Simulation summary

intermetallic MnCu8 [I4/mmm, no. 139] by r²SCAN → Fermi-level density of states 0.36 per eV per atom
MgZnSnSe4 (magnesium zinc tin selenide) [I-4, no. 82] by r²SCAN+rVV10 → hydrostatic pressure coefficient of the energy gap 39.8 meV/GPa, calculated dE_g/d ln V -1.48 eV, calculated aV (lowest direct gap) -1.48 eV, hydrostatic bulk modulus 37.2 GPa
UPCl10 [P-1, no. 2] by r²SCAN+rVV10 → effective mass of electrons 7.60 m_0
ordered Hf0.5Ti0.5As [R3m, no. 160] by r²SCAN → Re(ε) at 633 nm 4.2, imaginary permittivity ε″ at 633 nm 18
SrRh2O6 (strontium rhodium oxide) [P-31m, no. 162] by r²SCAN shifted to the HSE06 gap → calculated absorption onset energy minus bandgap 0.05 eV, direct absorption onset at α = 10 μm⁻¹ 1.15 eV, direct optical absorption coefficient α at λ = 589 nm 53 per μm, η_max of an ideal 0.5 μm thick solar cell (direct transitions only) 31.3 %
C16H28CoN2O8 [P-1, no. 2] by r²SCAN+rVV10 → magnetic moment at the N site 0.04 μB, magnetic moment at the Co site 2.51 μB
intermetallic Ca4In5Sn2 [P2/m, no. 10] by r²SCAN → ⟨q_Bader⟩(Ca) 1.30 e, ⟨q_Bader⟩(In) -0.68 e, ⟨q_Bader⟩(Sn) -0.89 e
intermetallic NbV6W5 [Immm, no. 71] by r²SCAN → ⟨q_Bader⟩(Nb) 0.26 e, ⟨q_Bader⟩(V) 0.66 e, ⟨q_Bader⟩(W) -0.84 e
K2SnI2Cl2 [C2/m] by r²SCAN+rVV10 → ⟨q_Bader⟩(K) 0.85 e, ⟨q_Bader⟩(Sn) 1.14 e, ⟨q_Bader⟩(I) -0.64 e, ⟨q_Bader⟩(Cl) -0.78 e
Rb3CaNp2O9 [P-3m1] by HSE → size of the largest magnetic moment inside any neptunium atomic sphere 0.99 μB
Sr2MnCrO6 (strontium manganese chromium oxide) [Fm-3m, no. 225] by r²SCAN+U → mass density 5.68 g/cm³
intermetallic Ti2Ta2Pt [I4/mmm, no. 139] by r²SCAN → Im ε_inter at ħω = 3 eV 12, Im ε_inter at ħω = 5 eV 13
ordered Sr1.5Ca3.5Pt2 [C2/m, no. 12] by r²SCAN → Sr 4d partial density of states at the Fermi level per eV per Sr atom 0.51, Ca 3d partial density of states at the Fermi level per eV per Ca atom 0.47, Pt 5d partial density of states at the Fermi level per eV per Pt atom 0.12
Ba2MnIrO6 (barium manganese iridium oxide) [Fm-3m, no. 225] by r²SCAN+U → hydrostatic pressure coefficient of the energy gap -43.6 meV/GPa, calculated dE_g/d ln V 5.75 eV, calculated aV (lowest direct gap) 6.57 eV, logarithmic derivative of the magnetic moment with respect to volume 0.39, hydrostatic bulk modulus 132 GPa
C5H11NO2S [C2/c] by r²SCAN+rVV10 → effective electron mass in the b direction 1.0 m_0, electron effective mass me* along the c direction 1.5 m_0, electron effective mass m* parallel to the reciprocal axis a* 18 m_0
SrMnPtO6 (strontium manganese platinum oxide) [P312, no. 149] by r²SCAN → average on-site plus induced spin moment μs per Mn 2.35 μB, average on-site plus induced spin moment μs per Pt 1.32 μB